Calculated properties

orthorhombic In10Nb3Zr (#38) was studied in r2SCAN meta-GGA, where its modulus of rigidity equals 57 GPa and its E equals 142 GPa.

tetragonal Ba2Sb (#139) was studied in r²SCAN+rVV10, where its modulus of rigidity equals 17 GPa and its E equals 41 GPa.

orthorhombic Ir2Ru4Pt3Cu3O24 (#71) was studied in r2SCAN meta-GGA, where its modulus of rigidity equals 84 GPa and its E equals 226 GPa.

hexagonal WTa2C3 (#186) was studied in GGA-PBEsol, where its modulus of rigidity equals 242 GPa and its E equals 594 GPa.

Within r²SCAN+rVV10, Ba6WO6F6 (R-3) is found to have a modulus of rigidity of 25 GPa and an E of 67 GPa.

monoclinic Al2Ag2TeS3 (#5) was studied in r²SCAN+rVV10, where its modulus of rigidity equals 17 GPa and its E equals 47 GPa.

monoclinic Y8As9S7 (#6) was studied in r2SCAN meta-GGA, where its modulus of rigidity equals 53 GPa and its E equals 131 GPa.

Within r²SCAN+rVV10, Sr4SbTe2Br (I4/mmm) is found to have a modulus of rigidity of 21 GPa and an E of 52 GPa.

orthorhombic OsFeSc4CsTe2 (#25) was studied in r2SCAN meta-GGA, where its modulus of rigidity equals 26 GPa and its E equals 64 GPa.

tetragonal W9Ta2As (#129) was studied in GGA-PBEsol, where its modulus of rigidity equals 142 GPa and its E equals 362 GPa.

Within GGA-PBEsol, triclinic Ta7ThLa7SiO32 (#1) is found to have a modulus of rigidity of 65 GPa and an E of 169 GPa.

Within r2SCAN meta-GGA, triclinic Tl2BiO4B (#2) is found to have a modulus of rigidity of 12 GPa and an E of 29 GPa.

Within r²SCAN+rVV10, rhombohedral CdCl2 (#166) is found to have a modulus of rigidity of 12 GPa and an E of 30 GPa.

hexagonal Ga2W10C9 (#187) was studied in r2SCAN meta-GGA, where its modulus of rigidity equals 221 GPa and its E equals 540 GPa.

Within r2SCAN meta-GGA, KV3S6 (P-62m) is found to have a modulus of rigidity of 21 GPa and an E of 53 GPa.

Within GGA-PBEsol, orthorhombic NiZrAs (#62) is found to have a modulus of rigidity of 80 GPa and an E of 209 GPa.

InSi18As6 (P1) was studied in r2SCAN meta-GGA, where its modulus of rigidity equals 40 GPa and its E equals 102 GPa.

Within r2SCAN meta-GGA, Hf4CN3 (Pm-3m) is found to have a modulus of rigidity of 188 GPa and an E of 460 GPa.

Within r²SCAN+rVV10, hexagonal Sr2LiAsSe (#194) is found to have a modulus of rigidity of 34 GPa and an E of 82 GPa.

Within r2SCAN meta-GGA, trigonal CaSrRbNF2 (#156) is found to have a modulus of rigidity of 28 GPa and an E of 72 GPa.

Within r2SCAN meta-GGA, orthorhombic NiW2B2 (#71) is found to have a modulus of rigidity of 210 GPa and an E of 525 GPa.

trigonal CuNiThLaSi2 (#156) was studied in r2SCAN meta-GGA, where its modulus of rigidity equals 47 GPa and its E equals 123 GPa.

rhombohedral Ga10Pd2Ni3 (#166) was studied in r2SCAN meta-GGA, where its modulus of rigidity equals 30 GPa and its E equals 82 GPa.

Cs2SiI6 (Fm-3m) was studied in r2SCAN meta-GGA, where its modulus of rigidity equals 6 GPa and its E equals 14 GPa.

Within r2SCAN meta-GGA, PbRh4O8 (R-3m) is found to have a modulus of rigidity of 44 GPa and an E of 114 GPa.

rhombohedral Ge2O3 (#148) was studied in r2SCAN meta-GGA, where its modulus of rigidity equals 27 GPa and its E equals 66 GPa.

rhombohedral Sc4Eu3O9 (#146) was studied in r2SCAN meta-GGA, where its modulus of rigidity equals 63 GPa and its E equals 165 GPa.

Within r²SCAN+rVV10, orthorhombic PtNiSiP2Se (#29) is found to have a modulus of rigidity of 104 GPa and an E of 254 GPa.

monoclinic ZrMg4N4 (#13) was studied in r2SCAN meta-GGA, where its modulus of rigidity equals 68 GPa and its E equals 172 GPa.

Dy7As3Se6 (P-31m) was studied in r2SCAN meta-GGA, where its modulus of rigidity equals 38 GPa and its E equals 94 GPa.

monoclinic PtNiW (#15) was studied in r2SCAN meta-GGA, where its modulus of rigidity equals 120 GPa and its E equals 316 GPa.

Within r2SCAN meta-GGA, hexagonal Cu5Si (#189) is found to have a modulus of rigidity of 48 GPa and an E of 130 GPa.